Calculated properties

Within r2SCAN, Sr2NiCu3Si2 (space group P3m1) is found to have a mean Bader basin volume (Sr) of 20.4 Å³, a mean Bader basin volume (Ni) of 17.6 Å³, a mean Bader basin volume (Cu) of 17.2 Å³ and a mean Bader basin volume (Si) of 21.8 Å³.